Computed values

PET-MAD-S 1.6 (machine-learned potential) gives the (001) surface of CaZnP in C2/m (6.3 Å film) a surface energy of 0.56 J/m².
HISS gives a Mn₄AlC₂As(112̄0) slab in P6̄m2 (5.8 Å film) (remark: doubtful: it includes the strain energy of another functional's geometry) a surface energy of 1.29 J/m².
HSE06 gives a Rh₄Zn₃Sb(100) slab in I4/mmm (6.5 Å film) (remark: doubtful: it includes the strain energy of another functional's geometry) a surface energy of 1.59 J/m².
optB88-vdW gives a BaRuZnP(100) slab in P4/nmm (4.0 Å film) (remark: doubtful: it includes the strain energy of another functional's geometry) a surface energy of 1.05 J/m².
r2SCAN predicts that a BaCa₂Sn(001) slab in Cmcm (13.5 Å film) has a surface energy of 0.62 J/m².
LDA predicts that the (100) surface of AgSnBi in I4mm (8.4 Å film) (remark: doubtful: it includes the strain energy of another functional's geometry) has a surface energy of 0.59 J/m².
HSE06 predicts that an Y₃Co₂Sn₃(010) slab in C2/m (6.5 Å film) (remark: doubtful: it includes the strain energy of another functional's geometry) has a surface energy of 1.55 J/m².
r2SCAN+D4 gives the (010) surface of Cs2AgCl7 in I4/mmm (15.1 Å film) a surface energy of 0.17 J/m².
EAM (force field) predicts that a PtAg₂Cu₄(112̄0) slab in R3m (5.4 Å film) has a surface energy of 1.62 J/m².
rev-vdW-DF2 gives a Ca₄BiTe₂Br(100) slab in I4/mmm (6.3 Å film) (remark: doubtful: it includes the strain energy of another functional's geometry) a surface energy of 0.42 J/m².
PBEsol predicts that the (001) surface of LuNiAl2 in Cmcm (13.5 Å film) has a surface energy of 2.01 J/m².
r2SCAN gives a TiPt₅(100) slab in Cmmm (7.7 Å film) a surface energy of 2.30 J/m².
HSE12 predicts that a CaRuP(101) slab in P4/nmm (10.4 Å film) (remark: doubtful: it includes the strain energy of another functional's geometry) has a surface energy of 1.08 J/m².
rev-vdW-DF2 gives a RhCoCuAl₃(010) slab in Amm2 (10.4 Å film) (remark: doubtful: it includes the strain energy of another functional's geometry) a surface energy of 1.68 J/m².
r2SCAN gives a TaNb₂VC₂(112̄0) slab in P3m1 (6.1 Å film) a surface energy of 3.38 J/m².
r2SCAN predicts that a Fe₃Ni(0001) slab in R3̄m (5.7 Å film) has a surface energy of 2.64 J/m².
HISS predicts that the (11-20) surface of Ta2Nb2CN in P3m1 (6.2 Å film) (remark: doubtful: it includes the strain energy of another functional's geometry) has a surface energy of 3.49 J/m².
optB88-vdW predicts that a Cs₂Tl₃Cl₅(010) slab in C2/m (9.1 Å film) (remark: doubtful: it includes the strain energy of another functional's geometry) has a surface energy of 0.25 J/m².
SCAN+rVV10 gives the (10-10) surface of InSbTe2 in R-3m (7.7 Å film) (remark: doubtful: it includes the strain energy of another functional's geometry) a surface energy of 0.39 J/m².
PBEsol predicts that the (110) surface of Hf2VZn in P4/mmm (11.6 Å film) has a surface energy of 2.01 J/m².
HISS predicts that the (100) surface of Ba5SSe4 in Immm (4.6 Å film) (remark: doubtful: it includes the strain energy of another functional's geometry) has a surface energy of 0.49 J/m².
PET-OMat-S (machine-learned potential) gives an ordered Ga₀.₅In₀.₅As(110) slab in Pmc2₁ (7.2 Å film) a surface energy of 0.41 J/m².
PBEsol predicts that a VPd(100) slab in P4/nmm (9.2 Å film) has a surface energy of 2.34 J/m².
r2SCAN predicts that a ZrNiGe(101̄0) slab in P6₃mc (14.1 Å film) has a surface energy of 2.35 J/m².